Calculated properties

| compound | case | theory | remark | integrated s spin density within the atom's PAW sphere [electrons] | on-site p spin magnetisation within the PAW radius [electrons] |
|---|---|---|---|---|---|
| amorphous InGaZnO4 of low density (4.75 g/cm³) | O atom (neighbours Ga at 1.86 Å (which has 4 O), Zn at 2.06 Å (3 O), Zn at 2.09 Å (4 O), In at 2.20 Å (4 O); 6.91 Å from the defect) at an O vacancy (charge +1; the missing O was bonded to 1 In, 1 Ga and 2 Zn; nearest metals Ga at 2.0 Å, In at 2.1 Å, Zn at 2.7 Å, Zn at 2.8 Å and In at 3.3 Å) | r2SCAN | a learned potential made the glass; this form is never the stable one in HSE06 | 0.008 | 0.048 |